First-principles data

| formula | space group | method | E_f [eV atom⁻¹] | experiment |
|---|---|---|---|---|
| Hf2GeSb3 | P-4m2 | r2SCAN | -0.49 | - |
| K7As3 | R-3m | HSE06 | -0.38 | - |
| 3R-tungsten disulfide | - | rev-vdW-DF2 | -0.89 | WS2 (P63/mmc): formation enthalpy = -259.41 kJ/mol (298 K) |
| HoAgSe2 | P212121 | r2SCAN | -1.42 | - |